DFT results

alpha-aluminium oxide, interstitial zinc atom (Znᵢ), net charge +2 e | DFT-r2SCAN | on-site IFC of Zn (softest axis) 15.5 eV/Å² | intermediate principal value of the onsite force-constant tensor Φii of the zinc atom 15.5 eV/Å² | on-site IFC of Zn (stiffest axis) 29.5 eV/Å²
4H-silicon carbide, zinc substituting for carbon (Zn_C), 4H polytype, neutral defect on the hexagonal C site with 2 unpaired electrons | DFT-r2SCAN | on-site IFC of Zn (softest axis) 15.9 eV/Å² | intermediate principal value of the onsite force-constant tensor Φii of the zinc atom 15.9 eV/Å² | on-site IFC of Zn (stiffest axis) 23.1 eV/Å²
bromellite (beryllia), zinc substituting for beryllium (Zn_Be), charge-neutral | DFT-HSE06 | on-site IFC of Zn (softest axis) 19.0 eV/Å² | intermediate principal value of the onsite force-constant tensor Φii of the zinc atom 20.1 eV/Å² | on-site IFC of Zn (stiffest axis) 20.1 eV/Å²
zinc(II) selenide | DFT-PBEsol | isotropic on-site force constant of Zn 6.3 eV/Å²